Relaxed structures from a DFT study of Ga on Si's site next to interstitial F in SiC (P63mc)

They can include metastable forms and reference structures, such as a clean host or a free molecule. Learned potentials proposed many of the starting structures, and made any amorphous part.

A periodic cell (C80FGaSi79), relaxed in HSE06:
161
Lattice="-6.1457 10.6446 0 7.6821 -2.6612 -10.0564 -12.2914 -5.3223 0" pbc="T T T"
Si -1.534 2.663 -10.051
Si -0.002 5.319 -10.053
Si 1.538 -2.608 -10.001
Si -0.089 -5.364 -9.88
Si -2.988 5.282 -9.872
C -6.15 -5.328 -8.181
C -3.078 -5.336 -8.183
C -7.687 -2.663 -8.184
C -4.603 -2.663 -8.185
C -1.524 -2.662 -8.186
C 4.607 -2.665 -8.166
C -9.222 0 -8.178
C -6.145 0.009 -8.183
C -3.069 0.004 -8.178
C 0.002 -0.007 -8.172
C 3.069 -0.015 -8.187
C -10.759 2.659 -8.169
C -7.696 2.663 -8.174
C -4.605 2.674 -8.174
C -1.532 2.659 -8.16
C 1.526 2.661 -8.186
C 0.002 5.318 -8.162
C 1.539 -2.666 -8.126
C -6.189 5.297 -8.044
C -3.029 5.299 -8.038
Si -6.146 -3.553 -7.566
Si -3.056 -3.561 -7.578
Si -7.684 -0.883 -7.563
Si -4.607 -0.883 -7.563
Si -6.149 1.794 -7.567
Si 3.054 1.761 -7.581
Si -4.617 -6.21 -7.544
Si -0.01 -3.548 -7.503
Si -1.538 -0.89 -7.546
Si 1.535 -0.886 -7.524
Si 4.608 -0.888 -7.543
Si -9.224 1.769 -7.541
Si -3.073 1.775 -7.539
Si -0.002 1.766 -7.542
Si -7.72 4.415 -7.488
Si -4.609 4.425 -7.487
Si -1.502 4.414 -7.478
Si 1.54 4.431 -7.544
Si -3.059 7.098 -7.496
Si 0 7.093 -7.535
C -7.685 -6.205 -5.65
C -9.266 -3.575 -5.718
C -3.028 -3.574 -5.713
C -6.147 -3.548 -5.686
C -10.753 -0.891 -5.651
C -7.684 -0.881 -5.678
C -4.61 -0.881 -5.679
C -1.54 -0.891 -5.654
C -6.148 1.824 -5.694
C -0.01 1.767 -5.651
C -10.76 4.439 -5.65
C 1.53 -0.891 -5.64
C -12.292 1.773 -5.643
C -9.223 1.773 -5.649
C -3.077 1.777 -5.647
C -7.7 4.427 -5.616
C -4.605 4.44 -5.614
C -1.519 4.425 -5.606
C -6.14 7.099 -5.625
C -3.066 7.103 -5.619
Si -7.748 -2.696 -5.128
Si -4.547 -2.694 -5.126
Si -6.146 0.071 -5.108
Si -6.149 -5.311 -5.03
Si -1.532 -2.663 -5.025
Si -12.28 0 -5.011
Si -9.217 -0.003 -5.032
Si -3.076 -0.002 -5.033
Si -0.006 -0.004 -5.025
Si 3.064 -0.003 -5.032
Si -13.821 2.669 -5.015
Si -10.756 2.665 -5.025
Si -7.691 2.664 -5.018
Si -4.607 2.67 -5.019
Si -1.537 2.652 -5.011
Si 1.525 2.654 -5.036
Si -9.224 5.322 -5.02
Si -6.152 5.321 -5.011
Si -3.062 5.325 -5.007
Si -4.607 7.985 -5.009
C -7.828 -2.729 -3.298
C -4.469 -2.725 -3.298
Ga -6.149 -1.742 -3.187
C -6.145 0.162 -3.238
C -9.231 -5.333 -3.144
C -10.778 -2.664 -3.146
C -12.285 0.003 -3.132
C -9.216 -0.001 -3.144
C -3.078 -0.002 -3.145
C -0.009 -0.004 -3.142
C -13.82 2.672 -3.134
C -10.755 2.668 -3.14
C -7.692 2.675 -3.137
C -4.601 2.68 -3.137
C -1.544 2.655 -3.132
C -12.293 5.344 -3.136
C -9.217 5.321 -3.135
C -6.145 5.325 -3.132
C -3.064 5.332 -3.129
C -7.666 7.984 -3.138
C -4.605 7.982 -3.13
Si -10.764 -4.439 -2.521
Si -7.702 -4.415 -2.534
Si -12.298 -1.777 -2.515
Si -9.222 -1.79 -2.542
Si -3.076 -1.788 -2.537
Si -13.819 0.896 -2.51
Si -10.748 0.891 -2.513
Si -7.68 0.904 -2.532
Si -4.609 0.903 -2.533
Si -1.543 0.88 -2.511
Si -15.364 3.549 -2.512
Si -12.287 3.566 -2.512
Si -9.218 3.557 -2.514
Si -6.147 3.551 -2.513
Si -3.07 3.557 -2.511
Si -10.74 6.236 -2.53
Si -7.682 6.212 -2.512
Si -4.607 6.21 -2.509
Si -6.142 8.868 -2.511
F -6.136 -2.342 -1.465
C -10.763 -4.44 -0.63
C -12.291 -1.776 -0.625
C -9.202 -1.784 -0.623
C -13.823 0.892 -0.623
C -10.747 0.89 -0.624
C -7.671 0.883 -0.633
C -4.614 0.878 -0.633
C -1.543 0.88 -0.621
C -6.145 3.548 -0.624
C -3.072 3.547 -0.623
C -15.365 3.551 -0.622
C -12.287 3.563 -0.622
C -9.216 3.552 -0.621
C -13.837 6.232 -0.61
C -10.746 6.236 -0.608
C -7.683 6.211 -0.622
C -4.609 6.21 -0.622
C -9.239 8.862 -0.615
C -6.151 8.87 -0.619
C -6.148 -1.814 -0.123
Si -10.759 -2.67 -0.011
Si -12.287 0.001 -0.009
Si -9.209 -0.002 -0.012
Si -3.078 -0.006 0.001
Si -0.005 -0.002 0.001
Si -13.825 2.669 -0.008
Si -10.752 2.667 -0.005
Si -7.68 2.663 -0.003
Si -4.61 2.657 -0.011
Si -1.538 2.656 -0.006
Si -15.374 5.324 -0.004
Si -12.289 5.342 -0.004
Si -6.149 5.325 -0.008
Si -3.071 5.324 -0.008
Si -4.612 7.985 -0.004

A periodic cell (C80FGaSi79, charge -2), relaxed in HSE06:
161
Lattice="-6.1457 10.6446 0 7.6821 -2.6612 -10.0564 -12.2914 -5.3223 0" pbc="T T T"
Si 1.521 -2.63 -10.042
Si -7.706 2.647 -10.035
Si -1.516 2.633 -10.042
Ga -3.073 5.322 -10.048
C -6.147 -5.32 -8.174
C -3.074 -5.324 -8.181
C -7.683 -2.66 -8.174
C -4.608 -2.659 -8.176
C -1.533 -2.659 -8.177
C 4.606 -2.664 -8.176
C 1.538 -2.647 -8.152
C -9.222 -0.002 -8.173
C -6.147 0.001 -8.18
C -3.069 0.004 -8.176
C 0.003 0.003 -8.167
C 3.07 0.001 -8.178
C -10.76 2.658 -8.174
C -7.698 2.653 -8.153
C -4.61 2.659 -8.164
C -1.523 2.658 -8.151
C 1.536 2.661 -8.173
C -6.149 5.324 -8.164
C -0.002 5.322 -8.171
C -3.071 5.323 -8.045
Si -4.608 -6.212 -7.55
Si -3.068 -3.55 -7.552
Si -4.608 -0.88 -7.551
Si 4.603 -0.893 -7.552
Si -6.145 -3.547 -7.54
Si 0.006 -3.548 -7.543
Si -7.682 -0.882 -7.549
Si -1.535 -0.886 -7.545
Si 1.536 -0.885 -7.532
Si -9.227 1.771 -7.535
Si -6.146 1.777 -7.544
Si -3.071 1.781 -7.542
Si 0 1.774 -7.532
Si 3.069 1.772 -7.549
Si -7.681 4.435 -7.544
Si -4.604 4.439 -7.528
Si -1.543 4.439 -7.524
Si 1.531 4.436 -7.544
Si -3.075 7.09 -7.525
Si -0.008 7.095 -7.544
C -7.693 -6.213 -5.669
C -9.229 -3.553 -5.669
C -3.064 -3.552 -5.67
C -6.145 -3.546 -5.654
C -7.683 -0.877 -5.668
C -4.609 -0.875 -5.67
C -1.537 -0.886 -5.653
C -6.149 1.776 -5.655
C -3.073 1.781 -5.651
C -10.749 4.431 -5.669
C -7.684 4.435 -5.655
C -6.141 7.096 -5.651
C -10.755 -0.888 -5.649
C 1.533 -0.883 -5.644
C -12.294 1.775 -5.648
C -9.224 1.772 -5.647
C -0.001 1.772 -5.643
C -4.621 4.43 -5.632
C -1.525 4.431 -5.629
C -3.074 7.108 -5.631
Si -9.218 -5.321 -5.024
Si -6.148 -5.339 -5.049
Si -7.698 -2.653 -5.048
Si -1.532 -2.665 -5.032
Si -4.592 -2.65 -5.037
Si -12.289 0.001 -5.021
Si -9.216 0.001 -5.026
Si -6.145 0.002 -5.029
Si -3.075 0.007 -5.032
Si -0.002 -0.001 -5.022
Si -10.755 2.664 -5.026
Si -7.683 2.662 -5.03
Si -4.614 2.661 -5.024
Si -1.536 2.662 -5.021
Si 1.535 2.658 -5.026
Si -9.218 5.323 -5.029
Si -6.149 5.321 -5.024
Si -3.075 5.322 -5.033
Si -4.608 7.987 -5.021
Si -1.541 7.987 -5.023
C -7.76 -2.622 -3.213
C -4.531 -2.616 -3.199
C -6.147 0.008 -3.157
C -3.064 0.022 -3.155
C -12.296 5.235 -3.214
C -9.21 5.318 -3.157
C -7.659 7.98 -3.155
C -9.221 -5.324 -3.145
C -10.775 -2.662 -3.143
C -12.289 0.003 -3.137
C -9.223 0.01 -3.142
C -0.003 -0.001 -3.138
C -13.834 2.646 -3.14
C -10.747 2.653 -3.142
C -7.681 2.662 -3.146
C -4.611 2.659 -3.139
C -1.54 2.665 -3.138
C -6.145 5.323 -3.139
C -3.076 5.317 -3.142
C -4.605 7.982 -3.138
Si -10.75 -4.44 -2.513
Si -7.653 -4.42 -2.511
Si -12.298 -1.773 -2.513
Si -9.236 -1.767 -2.528
Si -6.156 -1.793 -2.505
Si -3.041 -1.756 -2.528
Si -13.833 0.881 -2.514
Si -10.75 0.891 -2.511
Si -7.673 0.887 -2.513
Si -4.615 0.879 -2.515
Si -1.537 0.893 -2.51
Si -12.291 3.53 -2.527
Si -6.147 3.547 -2.515
Si -3.078 3.546 -2.514
Si -15.361 3.553 -2.513
Si -9.213 3.556 -2.513
Si -10.775 6.209 -2.505
Si -7.689 6.208 -2.515
Si -4.609 6.208 -2.514
Si -6.139 8.866 -2.511
F -6.143 -3.547 -1.878
C -9.121 8.926 -0.671
C -10.767 -4.439 -0.621
C -12.298 -1.768 -0.623
C -9.245 -1.772 -0.63
C -6.243 -1.653 -0.621
C -13.831 0.879 -0.623
C -10.755 0.888 -0.622
C -7.691 0.913 -0.621
C -4.607 0.895 -0.623
C -1.532 0.907 -0.62
C -15.366 3.538 -0.62
C -12.299 3.524 -0.629
C -9.199 3.529 -0.62
C -6.143 3.55 -0.623
C -3.074 3.55 -0.623
C -10.697 6.064 -0.621
C -13.888 6.173 -0.579
C -7.672 6.208 -0.621
C -4.606 6.205 -0.622
C -6.125 8.867 -0.621
Si -13.828 -2.654 -0.002
Si -10.762 -2.661 -0.009
Si -7.69 -2.646 -0.004
Si -12.29 0.003 -0.004
Si -9.215 0 -0.009
Si -3.065 -0.005 -0.015
Si -0.007 -0.002 -0.006
Si -13.827 2.656 -0.009
Si -10.751 2.665 -0.009
Si -7.682 2.661 -0.001
Si -4.609 2.659 -0.007
Si -12.281 5.308 -0.004
Si -6.146 5.324 -0.005
Si -3.073 5.32 -0.002
Si -7.681 7.994 -0.013
Si -4.605 7.98 -0.003

A periodic cell (C80FGaSi79), relaxed in DD-r2SCAN (15.1% exact exchange):
161
Lattice="-6.1389 10.6329 0 7.6736 -2.6582 -10.0476 -12.2778 -5.3164 0" pbc="T T T"
Si 1.536 -2.603 -9.994
Si -1.532 2.661 -10.042
Si -0.002 5.314 -10.045
Si -0.087 -5.357 -9.873
Si -2.986 5.278 -9.866
C -6.143 -5.322 -8.175
C -3.075 -5.329 -8.176
C -7.678 -2.66 -8.178
C -4.598 -2.66 -8.178
C -1.523 -2.659 -8.178
C 4.602 -2.662 -8.159
C -9.212 0 -8.172
C -6.138 0.009 -8.177
C -3.066 0.004 -8.172
C 0.002 -0.007 -8.165
C 3.065 -0.014 -8.18
C -10.747 2.656 -8.162
C -7.687 2.66 -8.167
C -4.6 2.671 -8.167
C -1.531 2.656 -8.154
C 1.525 2.658 -8.178
C 0.002 5.313 -8.155
C 1.538 -2.663 -8.12
C -6.182 5.292 -8.039
C -3.026 5.294 -8.034
Si -3.054 -3.557 -7.57
Si -6.139 -3.549 -7.559
Si -7.676 -0.882 -7.557
Si -4.602 -0.882 -7.557
Si -6.143 1.791 -7.559
Si 3.051 1.76 -7.573
Si -4.612 -6.203 -7.537
Si -0.01 -3.544 -7.497
Si -1.536 -0.889 -7.54
Si 1.533 -0.884 -7.518
Si 4.602 -0.886 -7.537
Si -9.214 1.768 -7.535
Si -3.07 1.774 -7.533
Si -0.002 1.765 -7.535
Si -7.71 4.411 -7.482
Si -4.604 4.421 -7.481
Si -1.502 4.41 -7.473
Si 1.538 4.427 -7.538
Si -3.056 7.09 -7.49
Si 0 7.086 -7.528
C -9.255 -3.57 -5.712
C -3.026 -3.569 -5.708
C -6.14 -3.544 -5.681
C -7.675 -0.88 -5.674
C -4.605 -0.879 -5.675
C -6.142 1.82 -5.688
C -7.676 -6.198 -5.646
C -10.742 -0.89 -5.647
C -1.539 -0.89 -5.65
C 1.528 -0.89 -5.635
C -12.278 1.772 -5.639
C -9.212 1.771 -5.645
C -3.074 1.775 -5.643
C -0.01 1.766 -5.646
C -10.748 4.434 -5.646
C -7.691 4.423 -5.612
C -4.6 4.435 -5.61
C -1.517 4.421 -5.602
C -6.134 7.091 -5.621
C -3.063 7.095 -5.615
Si -7.738 -2.692 -5.121
Si -4.543 -2.69 -5.12
Si -6.139 0.069 -5.101
Si -6.142 -5.305 -5.026
Si -1.53 -2.66 -5.021
Si -12.267 0 -5.008
Si -9.207 -0.003 -5.029
Si -3.073 -0.001 -5.029
Si -0.006 -0.003 -5.021
Si 3.061 -0.003 -5.028
Si -1.535 2.649 -5.008
Si -13.806 2.666 -5.011
Si -10.744 2.662 -5.021
Si -7.683 2.661 -5.014
Si -4.602 2.667 -5.015
Si 1.524 2.651 -5.032
Si -9.213 5.316 -5.017
Si -6.145 5.315 -5.007
Si -3.059 5.319 -5.003
Si -4.602 7.976 -5.005
C -7.817 -2.725 -3.295
C -4.465 -2.72 -3.295
Ga -6.142 -1.741 -3.176
C -6.139 0.157 -3.234
C -9.22 -5.326 -3.142
C -10.765 -2.661 -3.144
C -12.271 0.004 -3.13
C -9.205 0 -3.142
C -3.075 -0.002 -3.143
C -0.009 -0.004 -3.14
C -13.805 2.669 -3.132
C -10.743 2.665 -3.138
C -7.683 2.672 -3.135
C -4.596 2.677 -3.135
C -1.542 2.653 -3.13
C -12.279 5.338 -3.135
C -9.207 5.315 -3.134
C -6.139 5.319 -3.13
C -3.061 5.326 -3.127
C -7.659 7.976 -3.136
C -4.6 7.974 -3.129
Si -10.752 -4.433 -2.519
Si -7.694 -4.409 -2.533
Si -12.284 -1.775 -2.513
Si -9.21 -1.787 -2.541
Si -3.074 -1.786 -2.535
Si -13.804 0.896 -2.508
Si -10.736 0.89 -2.511
Si -7.671 0.902 -2.53
Si -4.605 0.901 -2.531
Si -1.542 0.88 -2.509
Si -15.347 3.545 -2.51
Si -6.14 3.547 -2.512
Si -12.273 3.563 -2.51
Si -9.207 3.554 -2.512
Si -3.067 3.552 -2.509
Si -10.728 6.23 -2.529
Si -7.674 6.205 -2.51
Si -4.602 6.204 -2.507
Si -6.136 8.858 -2.509
F -6.131 -2.34 -1.467
C -10.751 -4.435 -0.63
C -12.277 -1.773 -0.625
C -9.191 -1.781 -0.623
C -13.807 0.892 -0.623
C -10.735 0.889 -0.624
C -7.663 0.883 -0.632
C -4.609 0.878 -0.633
C -1.541 0.88 -0.621
C -15.348 3.548 -0.622
C -9.206 3.549 -0.621
C -6.138 3.545 -0.623
C -3.069 3.544 -0.623
C -12.273 3.559 -0.622
C -13.822 6.226 -0.61
C -10.734 6.23 -0.608
C -7.675 6.204 -0.622
C -4.604 6.204 -0.622
C -9.229 8.852 -0.615
C -6.144 8.861 -0.62
C -6.141 -1.809 -0.119
Si -10.747 -2.667 -0.011
Si -12.273 0.002 -0.009
Si -9.199 -0.001 -0.012
Si -3.075 -0.005 0
Si -0.006 -0.002 0
Si -13.809 2.667 -0.008
Si -10.74 2.664 -0.005
Si -7.672 2.661 -0.003
Si -4.605 2.655 -0.011
Si -1.536 2.654 -0.006
Si -15.357 5.318 -0.004
Si -12.276 5.336 -0.004
Si -6.142 5.319 -0.008
Si -3.068 5.319 -0.008
Si -4.607 7.976 -0.004

A periodic cell (C80FGaSi79, charge -2), relaxed in DD-r2SCAN (15.1% exact exchange):
161
Lattice="-6.1389 10.6329 0 7.6736 -2.6582 -10.0476 -12.2778 -5.3164 0" pbc="T T T"
Si 1.52 -2.629 -10.034
Si -7.696 2.645 -10.026
Si -1.516 2.631 -10.033
Ga -3.07 5.315 -10.039
C -6.14 -5.315 -8.166
C -3.07 -5.318 -8.173
C -7.674 -2.658 -8.167
C -4.603 -2.656 -8.169
C -1.531 -2.656 -8.169
C 4.601 -2.661 -8.168
C -9.211 -0.002 -8.166
C -6.14 0.001 -8.172
C -3.066 0.004 -8.169
C 0.003 0.003 -8.16
C 3.067 0.001 -8.171
C -10.748 2.655 -8.167
C -4.604 2.656 -8.156
C 1.534 2.658 -8.166
C -6.142 5.318 -8.156
C -0.002 5.316 -8.163
C 1.537 -2.644 -8.145
C -7.689 2.65 -8.146
C -1.522 2.655 -8.144
C -3.068 5.317 -8.041
Si -4.602 -6.205 -7.543
Si -6.138 -3.543 -7.532
Si -3.065 -3.546 -7.544
Si 0.006 -3.544 -7.535
Si -7.674 -0.881 -7.541
Si -4.603 -0.879 -7.543
Si -1.534 -0.885 -7.538
Si 1.535 -0.884 -7.526
Si 4.598 -0.892 -7.545
Si -9.216 1.769 -7.528
Si -6.139 1.775 -7.536
Si -3.067 1.779 -7.535
Si 0 1.772 -7.526
Si 3.065 1.77 -7.542
Si -7.672 4.43 -7.536
Si -4.598 4.435 -7.522
Si -1.542 4.434 -7.518
Si 1.529 4.431 -7.537
Si -3.072 7.081 -7.519
Si -0.008 7.087 -7.538
C -7.685 -6.207 -5.664
C -9.219 -3.549 -5.663
C -3.06 -3.548 -5.664
C -7.675 -0.876 -5.663
C -4.603 -0.874 -5.664
C -10.737 4.425 -5.664
C -6.138 -3.542 -5.649
C -10.743 -0.887 -5.644
C -1.535 -0.885 -5.648
C 1.532 -0.882 -5.639
C -12.28 1.773 -5.643
C -9.214 1.77 -5.642
C -6.142 1.774 -5.649
C -3.069 1.779 -5.645
C -0.001 1.77 -5.638
C -7.675 4.43 -5.649
C -4.615 4.425 -5.627
C -1.523 4.427 -5.624
C -6.134 7.088 -5.645
C -3.071 7.099 -5.627
Si -9.208 -5.315 -5.019
Si -6.141 -5.334 -5.043
Si -1.53 -2.662 -5.027
Si -7.69 -2.65 -5.042
Si -4.586 -2.647 -5.032
Si -12.276 0.001 -5.016
Si -9.206 0.001 -5.021
Si -6.138 0.002 -5.023
Si -3.071 0.007 -5.026
Si -0.001 -0.001 -5.017
Si -10.743 2.661 -5.022
Si -7.674 2.659 -5.024
Si -4.608 2.658 -5.019
Si -1.534 2.66 -5.017
Si 1.533 2.655 -5.022
Si -9.207 5.317 -5.023
Si -6.141 5.315 -5.019
Si -3.071 5.316 -5.027
Si -4.603 7.978 -5.017
Si -1.539 7.978 -5.019
C -7.753 -2.618 -3.211
C -4.524 -2.612 -3.197
C -6.139 0.008 -3.153
C -3.06 0.022 -3.152
C -12.282 5.228 -3.212
C -9.2 5.312 -3.153
C -7.65 7.971 -3.152
C -9.21 -5.318 -3.142
C -10.763 -2.659 -3.14
C -12.276 0.002 -3.134
C -9.213 0.01 -3.139
C -0.003 -0.001 -3.135
C -13.819 2.643 -3.137
C -10.735 2.65 -3.14
C -7.672 2.659 -3.143
C -4.606 2.657 -3.136
C -1.538 2.662 -3.135
C -6.138 5.317 -3.136
C -3.072 5.311 -3.138
C -4.599 7.973 -3.135
Si -10.738 -4.435 -2.511
Si -7.642 -4.413 -2.507
Si -12.284 -1.771 -2.51
Si -9.225 -1.765 -2.526
Si -6.148 -1.793 -2.501
Si -3.037 -1.754 -2.525
Si -13.817 0.881 -2.511
Si -10.738 0.89 -2.509
Si -7.665 0.885 -2.511
Si -4.609 0.878 -2.513
Si -1.535 0.892 -2.508
Si -15.344 3.549 -2.51
Si -12.277 3.525 -2.525
Si -6.14 3.544 -2.513
Si -3.074 3.542 -2.511
Si -9.203 3.552 -2.511
Si -10.764 6.204 -2.501
Si -7.68 6.201 -2.513
Si -4.604 6.201 -2.511
Si -6.132 8.856 -2.509
F -6.135 -3.543 -1.885
C -9.112 8.915 -0.669
C -10.754 -4.434 -0.62
C -12.284 -1.767 -0.622
C -9.235 -1.77 -0.629
C -6.235 -1.653 -0.619
C -13.816 0.879 -0.622
C -10.743 0.887 -0.621
C -7.682 0.911 -0.62
C -4.602 0.893 -0.622
C -1.53 0.906 -0.62
C -15.349 3.534 -0.619
C -12.286 3.52 -0.628
C -9.189 3.525 -0.62
C -6.137 3.546 -0.622
C -3.071 3.546 -0.622
C -10.686 6.059 -0.619
C -13.871 6.167 -0.578
C -7.664 6.201 -0.621
C -4.601 6.198 -0.621
C -6.119 8.857 -0.62
Si -13.812 -2.652 -0.001
Si -10.749 -2.658 -0.008
Si -7.681 -2.643 -0.002
Si -12.276 0.002 -0.003
Si -9.205 0 -0.009
Si -3.062 -0.006 -0.015
Si -0.006 -0.002 -0.005
Si -13.812 2.654 -0.008
Si -10.739 2.662 -0.008
Si -7.674 2.658 -0.001
Si -4.604 2.656 -0.006
Si -12.267 5.302 -0.002
Si -6.14 5.318 -0.004
Si -3.07 5.314 -0.001
Si -7.673 7.985 -0.013
Si -4.6 7.971 -0.003

A periodic cell (C80FGaSi79), relaxed in r2SCAN:
161
Lattice="-6.1558 10.6621 0 7.6947 -2.6655 -10.0771 -12.3115 -5.3311 0" pbc="T T T"
Si -1.536 2.668 -10.071
Si -0.002 5.328 -10.074
Si 1.54 -2.609 -10.025
Si -0.088 -5.371 -9.902
Si -2.994 5.293 -9.896
C -6.16 -5.336 -8.199
C -3.083 -5.344 -8.2
C -7.7 -2.667 -8.202
C -4.61 -2.667 -8.203
C -1.527 -2.667 -8.202
C 4.615 -2.669 -8.183
C -9.237 0 -8.196
C -6.155 0.009 -8.201
C -3.074 0.004 -8.196
C 0.002 -0.007 -8.19
C 3.074 -0.014 -8.204
C -10.777 2.664 -8.187
C -7.709 2.667 -8.191
C -4.612 2.678 -8.191
C -1.535 2.663 -8.178
C 1.529 2.666 -8.203
C 0.002 5.327 -8.179
C 1.542 -2.671 -8.145
C -6.199 5.306 -8.063
C -3.034 5.308 -8.058
Si -4.625 -6.22 -7.56
Si -6.156 -3.559 -7.582
Si -3.062 -3.567 -7.592
Si -7.697 -0.885 -7.579
Si -4.615 -0.884 -7.579
Si -1.541 -0.891 -7.562
Si 4.615 -0.889 -7.559
Si -9.24 1.772 -7.557
Si -6.16 1.796 -7.581
Si -3.078 1.779 -7.555
Si -0.001 1.77 -7.557
Si 3.059 1.765 -7.596
Si 1.542 4.439 -7.56
Si 0 7.105 -7.551
Si -0.01 -3.554 -7.519
Si 1.538 -0.887 -7.54
Si -7.731 4.423 -7.504
Si -4.616 4.433 -7.503
Si -1.506 4.422 -7.495
Si -3.064 7.11 -7.513
C -7.697 -6.216 -5.663
C -9.28 -3.58 -5.729
C -6.157 -3.554 -5.699
C -3.035 -3.579 -5.724
C -10.771 -0.892 -5.664
C -7.697 -0.882 -5.691
C -4.617 -0.882 -5.692
C -1.543 -0.892 -5.666
C 1.533 -0.892 -5.652
C -12.312 1.776 -5.656
C -9.238 1.776 -5.662
C -6.159 1.825 -5.704
C -3.082 1.78 -5.659
C -0.01 1.771 -5.663
C -10.778 4.446 -5.662
C -7.712 4.435 -5.629
C -4.613 4.448 -5.627
C -1.522 4.433 -5.619
C -6.151 7.111 -5.638
C -3.072 7.115 -5.632
Si -7.759 -2.699 -5.136
Si -4.556 -2.697 -5.134
Si -6.156 0.069 -5.116
Si -6.159 -5.319 -5.041
Si -1.535 -2.668 -5.036
Si -12.3 0 -5.022
Si -9.232 -0.002 -5.043
Si -3.081 -0.001 -5.044
Si -0.006 -0.003 -5.035
Si 3.069 -0.003 -5.043
Si -13.844 2.674 -5.026
Si -10.774 2.669 -5.035
Si -7.704 2.668 -5.029
Si -4.615 2.674 -5.029
Si -1.539 2.657 -5.022
Si 1.528 2.658 -5.047
Si -9.238 5.331 -5.031
Si -6.162 5.33 -5.021
Si -3.067 5.334 -5.017
Si -4.614 7.998 -5.02
C -7.839 -2.732 -3.305
C -4.478 -2.727 -3.304
C -9.246 -5.341 -3.151
C -10.795 -2.668 -3.154
Ga -6.159 -1.744 -3.186
C -9.231 0 -3.151
C -3.083 -0.002 -3.152
C -6.155 0.159 -3.243
C -12.305 0.004 -3.14
C -0.009 -0.004 -3.149
C -13.843 2.676 -3.142
C -10.772 2.673 -3.147
C -7.704 2.68 -3.144
C -4.609 2.684 -3.144
C -1.546 2.66 -3.14
C -9.232 5.33 -3.143
C -6.156 5.334 -3.139
C -3.069 5.34 -3.136
C -12.313 5.353 -3.144
C -7.68 7.998 -3.145
C -4.613 7.996 -3.138
Si -10.781 -4.446 -2.526
Si -7.715 -4.421 -2.54
Si -12.318 -1.78 -2.521
Si -9.235 -1.792 -2.548
Si -3.082 -1.79 -2.543
Si -13.842 0.898 -2.515
Si -10.765 0.893 -2.519
Si -7.692 0.905 -2.537
Si -4.617 0.904 -2.538
Si -1.546 0.882 -2.517
Si -15.389 3.555 -2.518
Si -12.307 3.572 -2.517
Si -9.233 3.564 -2.519
Si -6.157 3.557 -2.519
Si -3.075 3.562 -2.517
Si -10.757 6.247 -2.536
Si -7.695 6.222 -2.517
Si -4.615 6.221 -2.514
Si -6.152 8.883 -2.517
F -6.149 -2.36 -1.474
C -10.781 -4.447 -0.632
C -12.311 -1.778 -0.627
C -9.216 -1.786 -0.625
C -13.845 0.894 -0.625
C -10.764 0.892 -0.626
C -7.685 0.886 -0.635
C -4.621 0.881 -0.635
C -1.545 0.882 -0.623
C -15.39 3.558 -0.625
C -12.307 3.569 -0.624
C -9.231 3.559 -0.623
C -6.155 3.555 -0.625
C -3.077 3.553 -0.625
C -13.86 6.243 -0.611
C -10.763 6.246 -0.609
C -7.696 6.221 -0.624
C -4.617 6.221 -0.624
C -9.255 8.877 -0.617
C -6.161 8.885 -0.622
C -6.158 -1.812 -0.113
Si -10.776 -2.674 -0.01
Si -12.307 0.002 -0.009
Si -9.224 -0.001 -0.011
Si -3.084 -0.005 0.001
Si -0.006 -0.002 0.001
Si -13.847 2.674 -0.008
Si -10.77 2.672 -0.005
Si -7.693 2.669 -0.003
Si -4.617 2.663 -0.011
Si -1.54 2.661 -0.006
Si -15.399 5.333 -0.003
Si -6.159 5.334 -0.007
Si -3.076 5.333 -0.008
Si -12.309 5.351 -0.003
Si -4.619 7.998 -0.004
